We ran AM05 on a (100) film of BaCdBiF (about 9 Å thick (on the ordered crystal's own axes), with As for the outermost Bi) and found that its electron affinity is 1.58 eV. When the (1 1 0) surface of Sr2AuSb in Fm-3m (8.2 Å thick film) is calculated with PBEsol, the electron affinity is 3.06 eV. We ran r²SCAN+D4 on a sheet of CaFAt in P4/nmm (1 layer) and found that its electron affinity is 2.04 eV. When a thin (110)-oriented layer of calcium stannate (CaSnO3) (slab thickness of about 12 Å, indexed in the ordered cell, Ca atoms nearest the surface replaced with Sr) is calculated with PBEsol (remark: doubtful: the cells may differ in a second way, such as a distortion that only some of them made, so their differences needn't come from the stated change), the electron affinity is 3.30 eV. When the (1 0 0) surface of ordered In0.5Al0.5Se in C2/c (12.0 Å thick film) is calculated with TASK, the electron affinity is 4.80 eV. When the (1 0 0) surface of CaBe2N2 in I4/mcm (11.1 Å thick film) is calculated with HSE06, the electron affinity is 2.58 eV. When the (100) surface of CsAlTe2 in I4/mcm (13.4 Å film) is calculated with r2SCAN, the electron affinity is 2.83 eV. When the (010) surface of Fr2Zn2Te3 in C2/m (6.7 Å film) is calculated with r2SCAN (remark: doubtful: the cell's symmetry or starting geometry may have kept it from a lower structure), the electron affinity is 2.23 eV. When a 2D slab of CaTlSCl in R3m (1-layer-thick film) is calculated with LDA (remark: doubtful), the electron affinity is 4.44 eV. When the (1 1 0) surface of Cs3Au2Br in P4/mmm (8.9 Å thick film) is calculated with MS1, the electron affinity is 1.79 eV. We ran r2SCAN on the (100) surface of Rb2AsOF5 in I4mm (5.9 Å film) and found that its electron affinity is 2.05 eV. When a 2D slab of ordered InTe0.5Se0.5 in P-3m1 (2L) is calculated with rev-vdW-DF2, the electron affinity is 4.97 eV.